DFT results

bare buckled-dimer Si(100)-p(2×2) vs a-HfO2 (6.7 OH/nm²), initial uptake of SnCl4 with no inhibitor, precursor at 10 Pa; transition-state theory on r²SCAN+rVV10 (no better than guessing on published processes) (remark: this method missed its lab check on sticking probabilities; first steps on ideal surfaces, not a film's selectivity; one patch of a glass that a learned potential made; this approach missed its lab check on selectivity; uptake on HfO2 may be too high; uptake on bare Si may be too high); log10[r_uptake(bare Si)/r_uptake(HfO2)] at 250 °C: 0.0; log10[r_uptake(bare Si)/r_uptake(HfO2)] at 400 °C: 0.0; log10[r_uptake(bare Si)/r_uptake(HfO2)] at 550 °C: 0.2